First-principles data

* amorphous InGaZnO4, Zn atom (bonded to 4 O; 2.60 Å from the defect) at an O vacancy holding one H (charge +1; as H on metal; the missing O was bonded to 2 Ga and 2 Zn; nearest metals Zn at 1.7 Å, Ga at 1.7 Å, Ga at 2.3 Å, Zn at 2.6 Å and Zn at 3.6 Å): r2SCAN (remark: not checked against measurements; a learned potential made the glass; without the cell's charged background, about 0.2 eV higher per unit of positive charge; with the core hole its sign may differ) initial-state chemical shift of the Zn 1s binding energy from its mean in the defect-free film -0.21 eV, initial-state Zn 1s core-level shift (CLS) from the same atom's binding energy in the pristine structure -0.14 eV